Simulation summary

wolframite-type MoMgO<sub>4</sub>, Hf on the Mg site, 1 in 4 | r2SCAN | net magnetic moment of the simulation cell (spin only): 2 Bohr magnetons
GaS (R-3m), vanadium on the S site, 7.14% V | optPBE-vdW (remark: doubtful: the moment doesn't fit the electron count, so bands are partly filled on this k-mesh) | net magnetic moment of the simulation cell (spin only): 3.228 Bohr magnetons | maximum spin magnetic moment on a single atom: 2.544 Bohr magnetons
Ga<sub>3</sub>In<sub>5</sub>Se<sub>8</sub> (P3m1), Zn on the In site (site 5 of 5), 1 in 15 | r²SCAN+D3(BJ) (remark: doubtful) | net magnetic moment of the simulation cell (spin only): 0.125 Bohr magnetons | maximum spin magnetic moment on a single atom: 0.014 Bohr magnetons
Sr2Ru3O8 (C2/m), neutral Sr vacancy, 26-atom cell | HSE03 | net magnetic moment of the simulation cell (spin only): 10 Bohr magnetons | maximum spin magnetic moment on a single atom: 1.481 Bohr magnetons
EuI2 (Pbca), neutral Eu vacancy, 24-atom cell | r2SCAN | net magnetic moment of the simulation cell (spin only): 47 Bohr magnetons | maximum spin magnetic moment on a single atom: 6.818 Bohr magnetons
FeNaSe<sub>2</sub>O<sub>8</sub> (C2/m) | LDA+U | net magnetic moment of the simulation cell (spin only): 15 Bohr magnetons | maximum spin magnetic moment on a single atom: 4.186 Bohr magnetons
baddeleyite (ZrO<sub>2</sub>), Lu on the Zr site, 25% Lu | r²SCAN+D3(BJ)-ATM | net magnetic moment of the simulation cell (spin only): 1 Bohr magnetons | maximum spin magnetic moment on a single atom: 0.309 Bohr magnetons
AgCsSiAs<sub>2</sub> (C2/m), neutral vacant Ag site, 30-atom cell | LDA (remark: doubtful) | net magnetic moment of the simulation cell (spin only): 0.002 Bohr magnetons | maximum spin magnetic moment on a single atom: 0.000 Bohr magnetons
TaP (I4<sub>1</sub>md), Mn on the Ta site, 10% Mn | optB88-vdW | net magnetic moment of the simulation cell (spin only): 1.91 Bohr magnetons | maximum spin magnetic moment on a single atom: 2.329 Bohr magnetons
MgCd3S3Te (Cm), Sb substituting for Te (next to 3 Cd and 1 Mg), 1 in 4 | PBEsol (remark: doubtful) | net magnetic moment of the simulation cell (spin only): 0.106 Bohr magnetons | maximum spin magnetic moment on a single atom: 0.029 Bohr magnetons
Al<sub>2</sub>SrO<sub>4</sub> (P6<sub>3</sub>), F on the O site (site 2 of 4), 1 in 24 | PBEsol (remark: doubtful) | net magnetic moment of the simulation cell (spin only): 0.332 Bohr magnetons | maximum spin magnetic moment on a single atom: 0.004 Bohr magnetons
MnGeCl<sub>4</sub> (C2/m), neutral H interstitial, 36-atom cell | MS-PBEl | net magnetic moment of the simulation cell (spin only): 29 Bohr magnetons | maximum spin magnetic moment on a single atom: 4.485 Bohr magnetons
thortveitite-type In<sub>2</sub>Ge<sub>2</sub>O<sub>7</sub>, Cr on the Ge site, 1 in 8 | vdW-DF-cx | net magnetic moment of the simulation cell (spin only): 1.998 Bohr magnetons | maximum spin magnetic moment on a single atom: 1.707 Bohr magnetons
Ti4RhCo (P4/mmm), neutral Rh-on-Co antisite, 24-atom cell | optPBE-vdW (remark: doubtful: the run may have ended in a false, metastable or unconverged electronic or spin state) | net magnetic moment of the simulation cell (spin only): 0.001 Bohr magnetons | maximum spin magnetic moment on a single atom: 0.001 Bohr magnetons
BaH<sub>4</sub>O<sub>2</sub>Br<sub>2</sub> (C2/c), neutral vacant H site (site 1 of 2), 36-atom cell | r2SCAN | net magnetic moment of the simulation cell (spin only): 1 Bohr magnetons | maximum spin magnetic moment on a single atom: 0.288 Bohr magnetons
Zn<sub>2</sub>BeMgO<sub>4</sub> (I-42m), Au on the Mg site, 1 in 4 | PBEsol+SOC (remark: doubtful) | net magnetic moment of the simulation cell (spin only): 0.102 Bohr magnetons | maximum spin magnetic moment on a single atom: 0.038 Bohr magnetons
Gd2Ti2O7 (Fd-3m), Sc substituting for Ti, 1 in 8 | PBEsol+SOC (remark: doubtful) | net magnetic moment of the simulation cell (spin only): 54.64 Bohr magnetons | maximum spin magnetic moment on a single atom: 6.728 Bohr magnetons | maximum on-site orbital magnetic moment (absolute value): 0.016 Bohr magnetons
RbTe (Pbam), Ca on the Rb site, 1 in 16 | r²SCAN+D4 | net magnetic moment of the simulation cell (spin only): 1 Bohr magnetons | maximum spin magnetic moment on a single atom: 0.174 Bohr magnetons
V<sub>2</sub>Mo<sub>2</sub>S<sub>5</sub>Se<sub>3</sub> (Pm), Sb on the vanadium site (next to 1 S and 5 Se), 1 in 4 | HSE06+D3(BJ) (remark: doubtful) | net magnetic moment of the simulation cell (spin only): 3.954 Bohr magnetons
NiTeO<sub>2</sub> (R-3m), neutral vacant O site, 32-atom cell | HSE06 | net magnetic moment of the simulation cell (spin only): 1.083 Bohr magnetons | maximum spin magnetic moment on a single atom: 1.727 Bohr magnetons
AlIn<sub>7</sub>P<sub>7</sub>As (Pm), neutral vacant P site (site 3 of 7), 32-atom cell | r2SCAN (remark: doubtful) | net magnetic moment of the simulation cell (spin only): 0.444 Bohr magnetons | maximum spin magnetic moment on a single atom: 0.049 Bohr magnetons
cubic InN, Re on the In site, 1 in 16 | PBE0 (remark: doubtful) | net magnetic moment of the simulation cell (spin only): 0.250 Bohr magnetons | maximum spin magnetic moment on a single atom: 1.134 Bohr magnetons
VTaO4 (C2/m), neutral O vacancy (site 2 of 4), 36-atom cell | r²SCAN+rVV10 | net magnetic moment of the simulation cell (spin only): 14 Bohr magnetons | maximum spin magnetic moment on a single atom: 1.895 Bohr magnetons
alpha-BaZrP2O8 (C2/m), Cl substituting for O (site 2 of 3), 1 in 32 | MS-PBEl | net magnetic moment of the simulation cell (spin only): 1 Bohr magnetons | maximum spin magnetic moment on a single atom: 0.337 Bohr magnetons